First-principles data

RbNa₂Au₃Bi₂ [R-3m, No. 166]; HSEsol; calculated smallest direct gap: 0.27 eV; ρ: 8.62 g/cm³; energy relative to competing phases: -8 meV per atom
double perovskite Ba₂EuSbO₆; DFT-r2SCAN; calculated smallest direct gap: 0.53 eV
Tl₂HgBr₄ [Pbam, No. 55]; DFT-HSE06; calculated smallest direct gap: 2.65 eV
Na₂Si₃O₇ [C2/c, No. 15]; DFT-HSE06; calculated smallest direct gap: 6.82 eV